1. Ta on the Cu site at the (112)[1-10] symmetric tilt grain boundary in θ-CuAl₂, substituting for Cu 0.2 Å from the boundary plane, one solute atom per 0.83 nm²: r²SCAN (remark: not checked against measurements) E_seg vs. substitutional solute in bulk CuAl₂ (E_seg < 0: segregation favored) -1.05 eV